Calculations on In5Ga2Sb3As4 [#160] with PET-OMAD-S (machine-learned potential) yield a volume of 29.3 Å³/atom.

With GGA-PBEsol, we obtain for CuGaSn [#69] a calculated band gap of 0.00 eV.

With GGA-PBEsol, we obtain for Li3F2Cl [#164] (remark: without LO-TO splitting) a highest zone-center phonon of 521 cm-1.

With GGA-PBEsol, we obtain for Ga2Al4N5P [#156] (+1.5% biaxial strain in the (11-20) plane) a volume of 12.3 Å³/atom.